DFT results

[r²SCAN] Pt2ZnSi2 [C2/m, monoclinic]: absorption of a small sphere in water (400 to 700 nm) = 11 μm²/μm³, absorption of a small sphere in water (700 to 1350 nm) = 5.8 μm²/μm³
[r²SCAN] SrPd2Zn3 [P6/mmm, hexagonal]: absorption of a small sphere in water (400 to 700 nm) = 32 μm²/μm³, absorption of a small sphere in water (700 to 1350 nm) = 4.6 μm²/μm³
[r2SCAN+U] Sr4NiSb3O12 [Im-3m, cubic]: absorption of a small sphere in water (400 to 700 nm) = 4.6 μm²/μm³, absorption of a small sphere in water (700 to 1350 nm) = 9.1 μm²/μm³
[r2SCAN+rVV10] Pt2Bi3Te [P-3m1, trigonal]: absorption of a small sphere in water (400 to 700 nm) = 15 μm²/μm³, absorption of a small sphere in water (700 to 1350 nm) = 4.0 μm²/μm³
[r²SCAN] Y2TiIr3 [P6_3/mmc, hexagonal]: absorption of a small sphere in water (400 to 700 nm) = 12 μm²/μm³, absorption of a small sphere in water (700 to 1350 nm) = 4.5 μm²/μm³
[r²SCAN] YPd3Al2 [P6/mmm, hexagonal]: absorption of a small sphere in water (400 to 700 nm) = 27 μm²/μm³, absorption of a small sphere in water (700 to 1350 nm) = 5.5 μm²/μm³
[r²SCAN] ScCoC2 [P4/nmm]: absorption of a small sphere in water (400 to 700 nm) = 16 μm²/μm³, absorption of a small sphere in water (700 to 1350 nm) = 4.6 μm²/μm³
[r2SCAN+rVV10] CaAc2TlN [P4/mmm, tetragonal]: absorption of a small sphere in water (400 to 700 nm) = 17 μm²/μm³, absorption of a small sphere in water (700 to 1350 nm) = 5.7 μm²/μm³
[r2SCAN+rVV10] HfInBi2 [R-3m, rhombohedral]: absorption of a small sphere in water (400 to 700 nm) = 10 μm²/μm³, absorption of a small sphere in water (700 to 1350 nm) = 3.6 μm²/μm³
[r²SCAN] BaPt2ZnIn [I-4m2]: absorption of a small sphere in water (400 to 700 nm) = 20 μm²/μm³, absorption of a small sphere in water (700 to 1350 nm) = 7.2 μm²/μm³
[r²SCAN] LaNi2Cu [R-3m]: absorption of a small sphere in water (400 to 700 nm) = 19 μm²/μm³, absorption of a small sphere in water (700 to 1350 nm) = 4.8 μm²/μm³
[r²SCAN] BaSrMg2 [Fm-3m, cubic]: absorption of a small sphere in water (400 to 700 nm) = 31 μm²/μm³, absorption of a small sphere in water (700 to 1350 nm) = 11 μm²/μm³
[r²SCAN] ZrAu3 [Pmmn, orthorhombic]: absorption of a small sphere in water (400 to 700 nm) = 17 μm²/μm³, absorption of a small sphere in water (700 to 1350 nm) = 5.2 μm²/μm³
[r²SCAN] Ta2Mn3Si [P6_3/mmc, hexagonal]: absorption of a small sphere in water (400 to 700 nm) = 12 μm²/μm³, absorption of a small sphere in water (700 to 1350 nm) = 3.7 μm²/μm³
[r²SCAN] YFeAl5 [P4/mmm, tetragonal]: absorption of a small sphere in water (400 to 700 nm) = 13 μm²/μm³, absorption of a small sphere in water (700 to 1350 nm) = 4.6 μm²/μm³
[r²SCAN] CoPtSn4 [R-3m]: absorption of a small sphere in water (400 to 700 nm) = 12 μm²/μm³, absorption of a small sphere in water (700 to 1350 nm) = 5.7 μm²/μm³
[r²SCAN] SrNi2In [R3m, rhombohedral]: absorption of a small sphere in water (400 to 700 nm) = 20 μm²/μm³, absorption of a small sphere in water (700 to 1350 nm) = 5.0 μm²/μm³
[r²SCAN] Mg6AuIn2 [P-62m, hexagonal]: absorption of a small sphere in water (400 to 700 nm) = 8.6 μm²/μm³, absorption of a small sphere in water (700 to 1350 nm) = 2.5 μm²/μm³
[r²SCAN] Ca3Ag4Ge4 [Immm, orthorhombic]: absorption of a small sphere in water (400 to 700 nm) = 15 μm²/μm³, absorption of a small sphere in water (700 to 1350 nm) = 11 μm²/μm³
[r²SCAN] CaPtInGa [Cmc2_1, orthorhombic]: absorption of a small sphere in water (400 to 700 nm) = 19 μm²/μm³, absorption of a small sphere in water (700 to 1350 nm) = 6.0 μm²/μm³
[r²SCAN] Sr2Pt4As2P [I-4m2, tetragonal]: absorption of a small sphere in water (400 to 700 nm) = 18 μm²/μm³, absorption of a small sphere in water (700 to 1350 nm) = 6.8 μm²/μm³
[r²SCAN] Tb5Ge3C [P63/mcm]: absorption of a small sphere in water (400 to 700 nm) = 15 μm²/μm³, absorption of a small sphere in water (700 to 1350 nm) = 6.4 μm²/μm³
[r²SCAN] CaRuPdSi2 [I-4m2]: absorption of a small sphere in water (400 to 700 nm) = 20 μm²/μm³, absorption of a small sphere in water (700 to 1350 nm) = 6.2 μm²/μm³
[r²SCAN] CaAu11Ge [C2/m]: absorption of a small sphere in water (400 to 700 nm) = 24 μm²/μm³, absorption of a small sphere in water (700 to 1350 nm) = 3.5 μm²/μm³